Computed values

We ran HSE on N on Ga's site in wurtzite GaN [P63mc] (charge +1, spin 1/2, about C3v symmetry, nucleus: Ga with 4 N at 1.87 to 1.96 Å, 3.51 Å from the atom with the most spin, mean of 3 alike) and found that its quadrupole coupling eQVzz/h of ⁶⁹Ga is -20.7 MHz, its field-gradient asymmetry η is 0.17, its net spin on the atom (in its Voronoi cell) is 0.001 electrons, its net s spin on the atom (in its PAW sphere) is -0.001 electrons, its net p spin on the atom (in its PAW sphere) is -0.002 electrons and its net d spin on the atom (in its PAW sphere) is 0.003 electrons.